* BaPd5Sn3 in No. 63, (1 1 3)-oriented surface: r2SCAN surface energy 0.96 J/m²
* Ti2NbC2 in No. 15, dilute solid solution of silicon: r2SCAN heat of solution of Si on C's site 1.44 eV, heat of solution of Si on C's site at saturation 3.47 eV, change of volume by one atom of Si on C's site 10.9 Å³
* Lu2Mn3Si5 in No. 128: r2SCAN shear modulus 92 GPa, Young's modulus 216 GPa
* La7Cu16ScO32 in No. 5, (1 0 0)-oriented surface: r2SCAN surface energy 1.19 J/m²
* Mg2SnGeN4 in Pmn21: r2SCAN+rVV10 density 4.85 g/cm³, energy above competing phases 18 meV/atom, cohesive energy 4.45 eV/atom
* L12 CrNi3 in Pm-3m, (111) surface: r2SCAN adsorption energy of H2O by r2SCAN -0.80 eV, adsorption energy of NH3 by r2SCAN -1.21 eV, adsorption energy of H2O less that of NH3 by r2SCAN 0.406 eV
* elpasolite Cs2NaInF6: HSE06 computed least direct gap 7.87 eV
* Be8PbGe7As4P12 in No. 1: r2SCANh magnetic moment 0.00 μB per atom
* Ta7Al in No. 229: r2SCAN volume 17.7 Å³ per atom
* ZnMnGeO4 in No. 62: r2SCANh formation energy -1.86 eV per atom
* Ba4Fe4O11 in No. 38, (0 1 1)-oriented surface: r2SCAN (remark: perhaps lowered by a distortion) surface energy 0.74 J/m²
* MgO in No. 216: HSE06 computed least direct gap 5.30 eV; vs measured: MgO (Fm-3m): band gap = 7.8 eV (direct)
* Sb3Te2S2 in No. 12: r2SCAN+rVV10 formation energy -0.09 eV per atom
* SnSi2O6 in No. 15: r2SCAN formation energy -2.59 eV per atom
* Ag16BiGa8Al7Te32 in I-4: r2SCAN+rVV10 volume 30.7 Å³ per atom
* 1T-Ta2CS2: vdW-DF3-opt2 density 9.17 g/cm³, energy above competing phases 16 meV/atom, states at Fermi level 0.26 per eV per atom